## Y$_{5}$Cu$_{4}$Ga [No. 123], (110) surface, 4.9 Å thick film
r²SCAN results
E$_{surf}$: 1.15 J/m^2

## TaNb$_{2}$Mo$_{3}$ [No. 38], (010) surface, 6.4 Å thick film
HSEsol results
remark: doubtful: it includes the strain energy of another functional's geometry
E$_{surf}$: 3.59 J/m^2

## Ag$_{4}$Sn$_{2}$Se$_{5}$ [No. 166], (10$\bar{1}$1) surface, 3.6 Å thick film
r²SCAN results
E$_{surf}$: 0.28 J/m^2

## Mg$_{2}$Pd [No. 140], (100) surface, 6.3 Å thick film
r²SCAN+SOC results
remark: doubtful: it includes the strain energy of another functional's geometry
E$_{surf}$: 1.28 J/m^2

## WMo$_{2}$Ge$_{4}$Si$_{2}$ [No. 42], (110) surface, 8.0 Å thick film
HSE06 results
remark: doubtful: it includes the strain energy of another functional's geometry
E$_{surf}$: 2.22 J/m^2

## SrMgPt$_{2}$Si$_{2}$ [No. 164], (11$\bar{2}$0) surface, 8.5 Å thick film
PET-OMAD-S (machine-learned potential) results
E$_{surf}$: 1.12 J/m^2

## Sn$_{3}$Sb$_{2}$Se$_{6}$ [No. 162], (10$\bar{1}$0) surface, 12.1 Å thick film
LDA results
remark: doubtful: it includes the strain energy of another functional's geometry
E$_{surf}$: 0.72 J/m^2

## Li$_{2}$ZnGeO$_{4}$ [No. 31], (010) surface, 11.0 Å thick film
vdW-DF2 results
remark: doubtful: it includes the strain energy of another functional's geometry
E$_{surf}$: 0.62 J/m^2

## In2GaAl2Sb5 [I-4m2], (100) surface, 6.7 Å film
r²SCAN results
E$_{surf}$: 0.57 J/m^2

## Ir$_{2}$PtNiAl$_{4}$ [No. 99], (110) surface, 8.3 Å thick film
HSE06 results
remark: doubtful: it includes the strain energy of another functional's geometry
E$_{surf}$: 1.86 J/m^2

## TiBi$_{2}$ [No. 140], (101) surface, 6.7 Å thick film
PBEsol results
E$_{surf}$: 0.83 J/m^2

## Nb4CrN5 [I4/m], (001) surface, 8.6 Å film
SevenNet-l3i5 (machine-learned potential) results
E$_{surf}$: 1.06 J/m^2

## SrMgPd$_{4}$Sn$_{2}$ [No. 166], (11$\bar{2}$0) surface, 11.3 Å thick film
r²SCAN results
E$_{surf}$: 0.96 J/m^2

## SnAu [Pm-3m], (110) surface, 9.9 Å film
PET-MAD-S 1.6 (machine-learned potential) results
E$_{surf}$: 0.41 J/m^2

## SrLa$_{4}$Ag$_{5}$ [No. 123], (110) surface, 5.3 Å thick film
PBEsol results
remark: doubtful: the cells may differ in a second way, such as a distortion that only some of them made, so their differences needn't come from the stated change
E$_{surf}$: 0.79 J/m^2

## Sr$_{2}$NiGe [No. 160], (11$\bar{2}$0) surface, 10.5 Å thick film
HSE06 results
remark: doubtful: it includes the strain energy of another functional's geometry
E$_{surf}$: 0.67 J/m^2

## Zr3RuZn2 [P-3m1], (10-10) surface, 15.9 Å film
r²SCAN results
E$_{surf}$: 1.77 J/m^2

## CdAs$_{2}$ [No. 33], (110) surface, 9.9 Å thick film
PBEsol+D3(BJ) results
remark: doubtful: it includes the strain energy of another functional's geometry
E$_{surf}$: 0.65 J/m^2

## V3Co7 [C2/m], (100) surface, 6.2 Å film
MACE-MPA-0 (machine-learned potential) results
E$_{surf}$: 2.68 J/m^2

## Cu$_{4}$As [No. 87], (110) surface, 12.3 Å thick film
LDA results
remark: doubtful: it includes the strain energy of another functional's geometry
E$_{surf}$: 1.64 J/m^2

## UAg$_{2}$Tl$_{2}$Se$_{4}$ [No. 12], (010) surface, 6.3 Å thick film
LDA results
remark: doubtful: it includes the strain energy of another functional's geometry
E$_{surf}$: 0.58 J/m^2

## ZnAl$_{4}$As$_{4}$Se [No. 160], (11$\bar{2}$0) surface, 6.0 Å thick film
vdW-DF3-opt2 results
remark: doubtful: it includes the strain energy of another functional's geometry
E$_{surf}$: 0.85 J/m^2

## CoCu [R-3m], (11-20) surface, 3.7 Å film
r²SCAN results
E$_{surf}$: 2.19 J/m^2

## SrCuO$_{6}$I [No. 149], (11$\bar{2}$0) surface, 7.7 Å thick film
PBEsol results
E$_{surf}$: 1.03 J/m^2